Calculated properties

At the HSE06 ΔSCF on r2SCAN+rVV10 geometries level, a Si atom (in C2H7O3Si; bonded to O and 2 C, and to O of the surface) of the adsorbed product of the step O-SiHMe2* + O3 → O-SiMe2(OOOH)* (earlier: SiH2Me2 binds at O-H and loses H as H2) on hydroxylated α-cristobalite SiO$_{2}$(101) (single silanols, 4.9 OH/nm²) (coverage 0.61 × 10¹⁴ cm⁻²) (remark: its lab check passed, but had no case like this; the product may have lower forms) shows a BE(Si 2p3/2) relative to E$_{vac}$ of the surface prior to adsorption (single-line experimental calibration) of 107.21 eV and a Si 2p3/2 BE shift from the substrate signal of -1.48 eV.

At the r2SCAN ΔSCF on r2SCAN+rVV10 geometries level, a surface Si atom (bonded to 3 Si, and to Si of the adsorbate; 1.1 Å below the adsorbate-free surface's top heavy atom) beside reacted SiCl4 (split into Cl3Si (on Si) and Cl (on Si)) on Si(111)-2×2 with adatoms plus rest atoms, clean (coverage 0.65 × 10¹⁴ cm⁻²) (remark: its lab check passed, but had no case like this; the real surface's full reconstruction is left out; other products may be lower) shows a BE(Si 2p3/2) relative to E$_{vac}$ of the surface prior to adsorption (single-line experimental calibration) of 104.28 eV, a Si 2p3/2 BE shift from the substrate signal of 0.21 eV, a Si 2p3/2 CLS in the initial-state approximation, relative to the substrate peak of 0.03 eV and a screening component of the substrate-referenced silicon 2p3/2 binding-energy shift of 0.18 eV.

According to HSE06 ΔSCF on r2SCAN+rVV10 geometries, a surface Si atom (bonded to 3 Ge, and to N of the adsorbate; 0.4 Å below the adsorbate-free surface's top heavy atom) beside reacted Sn(NMe2)4 (split into C6H18N3Sn (on Ge and Si) and C2H6N (on Si)) on bare Si$_{0.5}$Ge$_{0.5}$(100) in the p(2×2) buckled-dimer reconstruction (coverage 0.82 × 10¹⁴ cm⁻²) (remark: its lab check passed, but had no case like this; one random arrangement of the alloy; other products may be lower) has a BE(Si 2p3/2) relative to E$_{vac}$ of the surface prior to adsorption (single-line experimental calibration) of 104.75 eV and a Si 2p3/2 BE shift from the substrate signal of 0.52 eV.

According to PBEsol ΔSCF on r2SCAN+rVV10 geometries, a surface Si atom (bonded to 3 N, and to C of the adsorbate; 0.2 Å below the adsorbate-free surface's top heavy atom; one of 2 alike) beside reacted MgCp2 (split into C5H5Mg (on N and Si) and C5H5 (on Si)) on bare β-Si3N4(0001) (coverage 0.67 per nm²) (remark: its lab check passed, but had no case like this; the surface is metastable, as it has a lower form; other products may be lower) has a BE(Si 2p3/2) relative to E$_{vac}$ of the surface prior to adsorption (single-line experimental calibration) of 106.64 eV and a Si 2p3/2 BE shift from the substrate signal of -0.08 eV.